Computed values

* NiPtTe4 in P2/m: r2SCAN+rVV10 magnetic moment per atom 0.00 μB/atom
* LiGdSn in P63mc: r2SCAN meta-GGA (remark: the magnetic order is undecided) magnetic moment per atom 0.00 μB/atom
* Al3Cs3RbS8Tl in Cc, #9: r2SCAN meta-GGA magnetic moment per atom 0.00 μB/atom
* Bi2In4SnTe in P-42m, #111: r2SCAN+rVV10 magnetic moment per atom 0.00 μB/atom
* W(AsO3)(AsO4) in C2: r2SCAN+U magnetic moment per atom 0.00 μB/atom
* CaIrO4 in P2_1, #4: r2SCAN meta-GGA magnetic moment per atom 0.00 μB/atom
* Ir2La2O7 in Cmc2_1, #36: r2SCAN meta-GGA (remark: the magnetic order is undecided) magnetic moment per atom 0.14 μB/atom
* Nb2O10TiW in P2_1/m, #11: rev-vdW-DF2 magnetic moment per atom 0.00 μB/atom
* Ga2Mg4Ni3O10 in P-1, #2: HSE06 hybrid DFT magnetic moment per atom 0.00 μB/atom
* O4RhTa in Pnc2, #30: r2SCAN meta-GGA magnetic moment per atom 0.00 μB/atom
* Co2Ni7O10 in P-1, #2: r2SCAN+U magnetic moment per atom 0.00 μB/atom
* As6O24SrTh4 in P1, #1: r2SCAN meta-GGA magnetic moment per atom 0.00 μB/atom
* Al6As4MgSe4 in F-43m, #216: r2SCAN+rVV10 magnetic moment per atom 0.00 μB/atom
* AlGaMg4Na2Te8 in P1, #1: r2SCAN+rVV10 magnetic moment per atom 0.00 μB/atom
* Ca4SSe4Sn in C2/m, #12: r2SCAN meta-GGA magnetic moment per atom 0.00 μB/atom
* Be3SSe2 in Cmc2_1, #36: r2SCAN+rVV10 magnetic moment per atom 0.00 μB/atom
* AuCu3Zn2 in C2/m, #12: r2SCAN meta-GGA magnetic moment per atom 0.00 μB/atom
* indium tantalate (InTaO4) in P4/m, #83: r2SCAN meta-GGA magnetic moment per atom 0.00 μB/atom
* Mg2Be8C5 in I4/mmm: r2SCAN meta-GGA magnetic moment per atom 0.00 μB/atom
* Ru4Si6Th in I-42m, #121: r2SCAN+rVV10 magnetic moment per atom 0.00 μB/atom
* TiTaPd6 in P63/mmc: r2SCAN meta-GGA magnetic moment per atom 0.00 μB/atom
* BaGaNiO in P4/nmm, #129: r2SCAN meta-GGA magnetic moment per atom 0.00 μB/atom
* N6TaY5 in C2/m, #12: DFT (PBEsol) magnetic moment per atom 0.00 μB/atom
* K2W2O7 in Cmc21: r2SCAN meta-GGA magnetic moment per atom 0.00 μB/atom
* As2Cd2SSr2 in R-3m, #166: r2SCAN+rVV10 magnetic moment per atom 0.00 μB/atom
* H6S4Zr5 in I4/mmm, #139: r2SCAN meta-GGA magnetic moment per atom 0.00 μB/atom
* GaS2Y in R-3m, #166: r2SCAN+rVV10 magnetic moment per atom 0.00 μB/atom
* CeNi3 in Pm-3m: r2SCAN+rVV10 magnetic moment per atom 0.00 μB/atom
* Bi2Ir3Sn2 in P-3m1, #164: r2SCAN meta-GGA magnetic moment per atom 0.00 μB/atom
* MgSn2O5 in Cmcm: HSE06 hybrid DFT magnetic moment per atom 0.00 μB/atom
* TiNbO4 in P21/c: r2SCAN meta-GGA magnetic moment per atom 0.17 μB/atom
* Hf4TeO10 in P-1: r2SCAN meta-GGA magnetic moment per atom 0.00 μB/atom